DFT results

## monoclinic zirconia in P2₁/c, no. 14, Cᵢ defect, charge -1, spin 1/2, about C1 symmetry, nucleus: Zr with 7 O at 2.13 to 2.33 Å and 1 C at 2.19 Å, 2.19 Å from the atom with the most spin
HSE06 results
remark: this charge is never the stable one; the isotropic part is numerically unsure by about 3 MHz; the isotropic part lacks core polarization
principal ⁹¹Zr hyperfine value (smallest in size): -5.07 MHz
principal ⁹¹Zr hyperfine value (middle in size): -5.77 MHz
principal ⁹¹Zr hyperfine value (largest in size): -15.6 MHz

## ordered Hf₀.₅Zr₀.₅O₂ in Pc, no. 7, Fe_Hf defect, polar orthorhombic phase, Hf and Zr in alternate (001) planes, charge +2, spin 2, about C1 symmetry, nucleus: Zr with 7 O at 2.01 to 2.35 Å, 3.28 Å from the atom with the most spin
HSE06 results
remark: hardly checked against measurements for such a metal; a lower, rearranged state exists; the ground state is unsure; the isotropic part is numerically unsure by about 3 MHz; the isotropic part lacks core polarization
principal ⁹¹Zr hyperfine value (smallest in size): -3.07 MHz
principal ⁹¹Zr hyperfine value (middle in size): -3.13 MHz
principal ⁹¹Zr hyperfine value (largest in size): -4.87 MHz